- KTcO3 in P21/m, (001) surface, 13.0 Å film: HSE06 computed E_g 2.6 eV